1. RbGeH3 [Pnma]: r2SCAN meta-GGA E_form -0.19 eV per atom
2. Na6CuPd2O6 [Immm]: r2SCAN meta-GGA E_form -1.24 eV per atom